At the DFT-r2SCAN level, an O atom (bonded to 2 In and 2 Zn at 1.99 to 2.51 Å) in In-Zn-O in the amorphous phase (In:Zn at. ratio 1:2) (melt-quench model no. 3, without defects) (remark: such values missed their lab check; a learned potential made the glass) shows a quadrupole coupling C_Q of ¹⁷O of 3.35 MHz and a field-gradient asymmetry η of 0.21.
According to r²SCAN+rVV10, initially bare α-MoO3(010), after replacing 0.8 O per nm² by S (surface unit cell of 1.29 nm²) (remark: the slab may be too thin) has a number of broken back bonds in the cell of 0.
According to DFT-r2SCAN, Hf$_{0.5}$Zr$_{0.5}$O$_2$ in the monoclinic P21/c phase (in-plane cell vectors of the polar phase's (101) plane scaled by -2% biaxial strain, own orientation of lowest energy, one special quasi-random Hf$_{16}$Zr$_{16}$O$_{64}$ cell) (remark: not checked against measurements; the monoclinic phase is strongly distorted) has an energy relative to the polar Pca21 film of 9.6 meV per formula unit.
At the r²SCAN on HSE06 geometries level, the complex formed by an oxygen vacancy and hafnium-site tungsten in HZO [Pc] (polar orthorhombic phase, Hf and Zr in alternate (001) planes, charge -1, spin 1/2, on the O site with 1 Hf and 2 Zr at a mean 2.11 Å, about C1 symmetry, nucleus: O with 1 Hf at 2.06 Å, 1 W at 2.06 Å and 1 Zr at 2.26 Å, 2.06 Å from the atom with the most spin) (remark: this charge is never the stable one; the ground state is unsure; the sign means little, as η is near 1) shows a quadrupole coupling eQVzz/h of ¹⁷O of -2.93 MHz.
According to r²SCAN+rVV10, OH on Se's site in free-standing monolayer SnSe (puckered) has a most stable charge with Fermi level in mid gap of 1 e.
According to HSE06-D3//r²SCAN+rVV10, EtSH adsorbed on fluorinated bixbyite In2O3(111), with 10.1 F per nm² (non-dissociative adsorption, θ = 0.56 nm⁻²) (remark: not checked against measurements; one of several forms of this termination) has an adsorption energy (negative if bound) of -1.34 eV.
At the DFT-r2SCAN level, a Ga atom (bonded to 4 O; 2.09 Å from the defect) at an O vacancy with one H 3.9 Å away (charge -1; as H on metal; the missing O was bonded to 2 Ga and 1 Zn; the metals nearest to the vacant site are Ga at 1.3 Å, Ga at 2.1 Å, In at 2.1 Å, Ga at 3.3 Å and Ga at 3.4 Å) in a-InGaZnO (In:Ga:Zn = 1:2:1) (remark: such values missed their lab check; a learned potential made the glass; metals trap two of the electrons, and in HSE06 such forms are almost never as stable as charge +1) shows a quadrupole coupling C_Q of ⁷¹Ga of -11.9 MHz and a field-gradient asymmetry η of 0.75.
At the DD-PBE0 on HSE06 geometries level, interstitial molybdenum in gallium nitride (charge +2, spin 1, about Cs symmetry, nucleus: Ga with 4 N at 1.93 to 1.96 Å, 3.88 Å from the atom with the most spin) (remark: the isotropic part lacks core polarization) shows an isotropic ⁶⁹Ga hyperfine coupling a of 32.4 MHz and an axial ⁶⁹Ga hyperfine coupling b (A∥ = a + 2b) of 2.25 MHz.
At the r²SCAN on HSE06 geometries level, the oxygen–vacancy pair in carbon [Fd$\bar{3}$m] (net charge +1, electron spin 1/2, roughly Cs local symmetry) (remark: may be spin-contaminated) shows a net spin on all the C atoms of 0.99 electrons and a net spin on all the O atoms of 0.01 electrons.
At the r²SCAN ΔSCF on r²SCAN+rVV10 geometries level, a surface Al atom (bonded to 3 N, and to C of the adsorbate; 1.7 Å below the adsorbate-free surface's top heavy atom; one of 2 alike) beside intact adsorbed AlMe3 on F-covered AlN(0001) (3 F per 4 topmost Al) (1.00 nm⁻² coverage) (remark: its lab check passed, but had no case like this; the slab has an unscreened polarization field; the slab's own field lowers the top's lines by roughly 0.55 eV against the substrate's; a bond of the surface opens) shows a core-level Al 2p3/2 binding-energy shift (relative to the substrate's own line) of -0.14 eV and an initial-state part of the Al 2p3/2 shift (relative to the substrate's own line) of -0.22 eV.
According to r²SCAN ΔSCF, an O atom (neighbours Zn at 1.95 Å (which has 4 O), Zn at 2.05 Å (5 O), In at 2.14 Å (4 O), In at 2.27 Å (6 O); 1.93 Å from the defect) at an O vacancy (charge +2; the missing O was bonded to 1 In and 3 Zn; nearest metals Zn at 2.3 Å, In at 2.3 Å, Zn at 2.6 Å, Zn at 2.7 Å and Zn at 2.7 Å) in In-Zn-O in the amorphous phase (In:Zn at. ratio 1:3) (remark: not checked against measurements; a learned potential made the glass; without the cell's charged background, about 0.2 eV higher per unit of positive charge) has a core-level O 1s binding-energy shift (relative to its element's mean in the defect-free film) of 0.35 eV.
According to HSE06 on r²SCAN geometries, a Zn atom (bonded to 4 O at 1.86 to 2.04 Å) in amorphous In-Zn oxide (In:Zn = 1:5) (defect-free, quenched sample 5) (remark: such values missed their lab check; a learned potential made the glass) has a quadrupole coupling C_Q of ⁶⁷Zn of -27.4 MHz.